Simulation summary

Q: What does vdW-DF give for beta-Li3TaO4 [C2/c] (remark: doubtful: it includes the strain energy of another functional's geometry)?
A: The heat of formation is -2.7 eV/atom.

Q: What does MACE-MPA-0 (machine-learned potential) give for ScCu3Ga2 [P63/mmc]?
A: The wavenumber of the lowest-lying optical phonon at the Brillouin zone centre (negative if imaginary) is 38.96 cm-1.

Q: What does GGA-PBEsol give for a (1 0 0)-oriented surface of AgTaZr [P4/nmm] (6.8 Å thick)?
A: The γ_surf is 2.1 J/m^2.

Task: estimate the r²SCAN result for a tellurium-for-copper substitution in delafossite CuScO₂ [R3̄m] (1 in every 7 substituted).
Answer: total spin magnetic moment of the cell 1 μB and max. atomic spin moment ms 0.121 μB